Calculations on a C_{As}-Te_{As} pair in CuAu-I ordered In₀.₅Ga₀.₅As (In and Ga in alternate (001) planes (the real alloy is mostly random), charge 0, Cs symmetry, local vibrational mode: the 3rd highest of 3) with RPBE at r2SCAN's lattice yield an ω_harm (64-site cell, 1 k-point) of 506 cm⁻¹. Calculations on a C_{S}-N_{S} pair in 2H-MoS₂ (2H polytype, at the measured lattice, charge -1, C3v symmetry, local vibrational mode: the 3rd highest of 4, 2-fold degenerate) with r2SCAN yield a ν_harm of 642 cm⁻¹, a harmonic vibrational frequency ω calculated with the smaller number of displacements used for comparing DFT functionals of 644 cm⁻¹ and a harmonic vibrational frequency with the defect's ¹⁴N replaced by ¹⁵N of 622 cm⁻¹. Calculations on the band of the antisymmetric deformation of CH3 bonded to C (6 modes per cell) at the reacting site after the step O-H* + Si(OEt)4 → O-Si(OEt)3* + EtOH on amorphous InGaZnO₄ slab bearing 6.9 OH per square nanometer of surface (in-plane cell area of 1.2 nm²) with PBEsol (remark: such values missed their lab check in r2SCAN+rVV10; one small patch, and a learned potential made the glass; the product may have lower forms) yield an intensity-weighted centroid of the harmonic frequencies of 1411 cm⁻¹. Calculations on the band of the bend of CH bonded to two C and Ru (mixed with the C-C stretch of CH bonded to two C and Ru; the highest in wavenumber of 6 such; 2 modes per cell) at the reacting site after the step O-H* + RuCp2 → O-Ru(C5H5)* + CpH on hydroxylated monoclinic HfO2(-111), with 2.3 terminal OH and 2.3 bridging OH per nm² (1.3 nm² cell) with rev-vdW-DF2 (remark: such values missed their lab check in r2SCAN+rVV10; the product may have lower forms) yield an intensity-weighted centroid of the harmonic frequencies of 1392 cm⁻¹. Calculations on the band of the O-H stretch of weakly hydrogen-bonded OH bonded to Si (one mode per cell) at the reacting site before the step Si-O-H* + HfCl4 → Si-O-HfCl3* + HCl (earlier: SiCl4 binds at O-H and loses Cl as HCl, then H2O replaces the grafted group's Cl with OH, releasing HCl (three times)) on hydroxylated α-cristobalite SiO₂(101) (single silanols, 4.9 OH/nm²) (in-plane cell area of 1.6 nm²) with r2SCAN+rVV10 (remark: such values missed their lab check in r2SCAN+rVV10) yield a ν̃_harm of 3757 cm⁻¹ and a harmonic frequency with H replaced by D of 2737 cm⁻¹. With RPBE at r2SCAN's lattice, we obtain for the Pᵢ defect in InP (charge 0, Cs symmetry, local vibrational mode: the 3rd highest of 3 found about its light atoms, mostly of atoms other than the defect's P, in a phonon gap) (remark: its lab check passed, but had no case like this) an ω_harm (64-site cell, 1 k-point) of 254 cm⁻¹. Calculations on a B_{Al}-C_{N} pair in AlN (charge -1, Cs symmetry, local vibrational mode: the only one, shared by the defect's B and C) with HSE06 at r2SCAN's lattice (remark: may lie within the host's longitudinal optical band) yield a ν_harm of 935 cm⁻¹. With rev-vdW-DF2, we obtain for the band of the skeletal bend at CH bonded to two C and Ru (mixed with the bend of CH bonded to two C and Ru; the 2nd highest in wavenumber of 3 such; one mode per cell) at the reacting site after the step Ru(EtCp)2 → C14H17Ru* + H* (Ru(EtCp)2 dissociates at a C-H bond of an ethyl's CH3) on p(2×2)-O on Ir(111) at a quarter monolayer in fcc hollows (in-plane cell area of 1.0 nm²) (remark: such values missed their lab check in r2SCAN+rVV10; the product may have lower forms) a ν̃_harm of 821 cm⁻¹. Calculations on a Zr_{La}-Hᵢ pair in hexagonal La₂O₃ (charge 0, C1 but nearly Cs symmetry, local vibrational mode: the 2nd highest of 5) with r2SCAN (remark: the structure may be metastable in r2SCAN) yield a ν_harm of 932 cm⁻¹, an ω_harm (70-site cell, 1 k-point) of 930 cm⁻¹ and a harmonic vibrational frequency of the deuterated defect (H → D) of 687 cm⁻¹. With r2SCAN, we obtain for a P_{Si}-V_{C} pair in 4H-CSi (4H polytype, charge +2, C3v symmetry, local vibrational mode: the only one, mostly of atoms other than the defect's P, in a phonon gap) (remark: its lab check passed, but had no case like this) a ν_harm of 715 cm⁻¹. Calculations on the band of the antisymmetric Si-H stretch of SiH2 bonded to Cl and Ge (one mode per cell) at the reacting site after the step SiH3Cl(g) → SiH2Cl* + H* (at neighbouring atoms of two dimers in one row (bare Si and bare Ge)) on clean (2 × 1) Si(001) surface (in-plane cell area of 2.4 nm²) with PBEsol (remark: the product may have lower forms) yield a ν̃_harm of 2160 cm⁻¹. Calculations on a P_{Si}-Si_{Hf} pair in hafnon (HfO₄Si) (charge +1, Cs symmetry, local vibrational mode: the 2nd highest of 2) with HSE06 at r2SCAN's lattice (remark: its lab check passed, but had no case like this; the structure may be metastable in r2SCAN; may lie within the host's longitudinal optical band) yield a ν_harm of 1152 cm⁻¹.